Simulation summary

According to RPBE//r2SCAN+rVV10, the etch step (*Ge)2GeBr2 + HCl(g) → (*Ge)GeBr2Cl + *GeH (HCl breaking the Ge-Ge back bond; once the site has reacted with 1 Br2) on Ge(111) with one Br bonded to every outermost Ge atom (lateral cell area of 1.25 nm²) (remark: r2SCAN+rVV10 missed its lab check on barriers; a barrierless path may exist; a higher saddle may lie on the way; an adsorbed atom starts beneath the surface; includes the strain of a crowded layer; other bonds change too; the path was followed in a higher electronic state; the saddle covers only a later part of the step; the saddle covers only part of the step) has a reverse reaction barrier of 1.10 eV.